Calculated properties

formula & symmetry & method & result \\
\hline
SrRhPdSi2 & I-4m2 & r2SCAN & Bader partial charge averaged over Sr sites 1.38 e; Bader partial charge averaged over Rh sites -0.89 e; Bader partial charge averaged over Pd sites -0.79 e; Bader partial charge averaged over Si sites 0.15 e \\
trigonal ZnLaSb & P3m1 & r2SCAN+rVV10 & L* (CIELAB colour) 72; a* value 2; b* (CIELAB color) 3; chroma (C*$_{ab}$) 3 \\
tetragonal Sc$_{4}$La$_{2}$Ge$_{3}$O$_{2}$ & I4/mmm & r2SCAN & bare conduction-electron plasma energy E$_{p}$ 1.94 eV; lowest unscreened intraband plasma energy over electric-field directions 1.26 eV; lowest bulk plasmon energy 14.30 eV; absorptance averaged over the solar spectrum in the opaque limit 58 %; visible light transmission (VLT) through a 10 nm film 33 %; hyperbolic spectral bandwidth Δ(ħω) 0.00 eV \\
hexagonal IrBa$_{3}$N$_{3}$ & P6$_{3}$/m & r2SCAN & largest spin magnetic moment in an atom-centered sphere 0.18 μ_B \\